ScCu₄Al (F4̄3m), neutral Nᵢ, supercell size: 24 atoms by DFT-r2SCAN → density of states N(E) averaged over approximately EF ± 0.4 eV 0.296 states/eV per atom
Ni₁₅In₄Sn (P4/mmm) by DFT-r2SCAN (remark: doubtful) → single-crystal elastic constant C44 109.9 GPa, Poisson's ratio (Voigt–Reuss–Hill average) 0.307
Mn₂Fe₄CoPd₅ (Pmm2) by DFT-PBEsol (remark: not the ground state) → mass density 9.706 g/cm^3, average nearest-neighbor distance 2.595 Å, a 2.714 Å, unit-cell parameter b 3.576 Å, lattice parameter c 16.29 Å, mean interatomic distance between palladium and its 12 nearest neighbouring atoms 2.664 Å
SrPd₁₂ (Immm), neutral Nᵢ, Pd-rich limit, 26-atom supercell by r2SCAN+D3(BJ) (remark: doubtful: it includes the strain energy of another functional's geometry) → formation enthalpy 0.73 eV
FrCrSe₂(112̄0) surface (R3m), 7.7 Å slab by r2SCAN+SOC → largest atomic spin magnetic moment 3.353 Bohr magnetons, magnitude of the largest atomic orbital magnetic moment 0.011 Bohr magnetons
PtCuAl (P-3m1) by MACE-MPA-0 (machine-learned potential) → formation energy -0.65 eV/atom
scheelite-type barium molybdate, Fe(Mo), site fraction 1/4 by DFT-r2SCAN → calculated widest band gap in the vicinity of the Fermi level 1.785 eV, calculated energy gap between occupied and unoccupied states 1.785 eV; vs lab value: undoped BaMoO4 (scheelite, I41/a): optical gap 4.5 eV (powder, ball-milled 5 h at 500 rpm, crystallite size 24 nm, UV-Vis absorption)
MgNi₄Zn (F4̄3m), neutral Ni(Zn), supercell size: 24 atoms, reference: pure elements by DFT-r2SCAN → formation enthalpy 0.78 eV
Co₆Fe₃Al₂In (Immm) by DFT-PBEsol → K0 202 GPa
TaNb₂Mo₃(101) surface (P4/mmm), 12.1 Å slab by DFT-HSE06 → density of states N(E) averaged over approximately EF ± 0.2 eV 0.712 states/eV per atom
Cu₅Sn(100) surface (Cmmm), 5.7 Å slab by r2SCAN+SOC → electron work function 4.63 eV
Cs₂SnBrI₃ (Immm), Te(I) (6-fold site), site fraction 1/15 by DFT-r2SCAN → a 5.803 Å, unit-cell parameter b 6.049 Å, lattice parameter c 19.44 Å, mean dopant-site bond length (CN = 2) 2.849 Å, per-atom volume change ΔV/V0 -2.293 %